Simulation summary

Crystal, Symmetry, Method, Remark, Result, experimental value
Pb3Zn5S6Se2, P3m1, PET-MAD-S 1.6 (machine-learned potential), -, energy of formation -0.76 eV per atom, -
IrIn₄, Im-3m, HSE06, without LO-TO splitting, top optical phonon 217 cm⁻¹, -
Hf2InC MAX phase, P63/mmc, LAK, -, calculated band gap 0.00 eV, "band gap = 0 eV (211 MAX phase, a metal, no gap)"
Y₂CoCuO₆, R-3, PBEsol, -, largest spin moment on one atom 0.749 μB, -